formula & symmetry & theory & result \\
\hline
Fe$_{5}$GaZn$_{2}$ & I4/mmm, #139 & r2SCAN & N_3d(E$_{F}$) of Fe in states/(eV·Fe atom) 0.50; N_3d(E$_{F}$) of Zn in states/(eV·Zn atom) 0.010; N_4s(E$_{F}$) of Ga in states/(eV·Ga atom) 0.038; N_4p(E$_{F}$) of Ga in states/(eV·Ga atom) 0.24 \\
Br$_{6}$CrCs$_{2}$Na & P-3m1, #164 & r²SCAN+U+rVV10 & EFG V$_{zz}$ (Br) 25.1 ×10²¹ V/m²; asymmetry parameter η of the Br EFG tensor 0.12; absolute value of eQV_zz/h at the bromine nucleus 187 MHz; highest nuclear quadrupole resonance frequency of bromine 93.9 MHz \\